Simulation summary

At the DFT-PBEsol level, LiVO2 in R-3m (-1% uniaxial strain along [0001]) shows a minimum optical phonon frequency ω_min at the Γ point (imaginary modes negative) of 287.5 cm⁻¹.

According to DFT-PBEsol, a 2D slab of BiScSTe2 has a hole effective mass (harmonic mean over directions) of 0.360 m0.

At the PET-OMAD-S (machine-learned potential) level, Ge7Si in P3m1 (-2.25% uniaxial strain along [11-20], other dimensions held) shows an E_strain of 4.800 meV atom⁻¹ and an axial stress under uniaxial loading (tensile positive) of -3.080 GPa.

According to DFT-PBEsol, YCdSn2 in Amm2 has a mean atomic volume of 26 Å^3/atom.